DFT results

Ag2SnCl4 [Fmm2] | HSE06 | calculated minimum direct band gap 3.00 eV
Rb2CaSe2 [Ibam] | HSE06 | calculated minimum direct band gap 3.47 eV | calculated band gap in the presence of spin-orbit coupling 3.07 eV
CaAgAsO4 [Cmcm] | HSE06 | calculated minimum direct band gap 4.14 eV | theoretical density 4.85 g/cm^3
Li11Nb3WO15(O2) [Cm] | HSE06 | calculated minimum direct band gap 4.81 eV | calculated band gap in the presence of spin-orbit coupling 4.70 eV | theoretical density 4.38 g/cm^3 | signed distance to the hull of all other phases (positive above) 62 meV per atom
MgZnSnO4 [P4122] | HSE06 | calculated minimum direct band gap 4.18 eV
HfVO4 [C2/m] | HSE06 | calculated minimum direct band gap 2.66 eV
ScZrNbSi3O12 [I41md] | r²SCAN0 | calculated minimum direct band gap 5.58 eV | calculated band gap in the presence of spin-orbit coupling 5.37 eV | theoretical density 4.48 g/cm^3 | signed distance to the hull of all other phases (positive above) 46 meV per atom
W3TeSe5 [Cm] | HSE06 | calculated minimum direct band gap 1.68 eV
(H3O)2(NO2)(NO3)3 [P1] | HSE06 | calculated minimum direct band gap 5.10 eV
Al3AsSe6 [P31m] | HSE06 | calculated minimum direct band gap 2.63 eV | calculated band gap in the presence of spin-orbit coupling 2.47 eV
BaHgO2 [P6322] | HSE06 | calculated minimum direct band gap 3.89 eV
Cu2Nb2Se3S [P212121] | HSE06 | calculated minimum direct band gap 0.61 eV | calculated band gap in the presence of spin-orbit coupling 0.29 eV